First-principles data

Formula & Space group & System & Theory & Remark & First plasmon energy Ep (best-conducting or mean polarisation) [eV] \\
\hline
HoIrSi3 & I4mm & - & r²SCAN, for the best-conducting or the mean polarisation & above a zero of ε1 at 0.69 eV that is too damped to count & 18.98 \\
antiperovskite Ca₃GeN & - & wavelength: 633, thickness: 10 & PBEsol, for the best-conducting or the mean polarisation & above a zero of ε1 at 0.58 eV that is too damped to count & 6.78 \\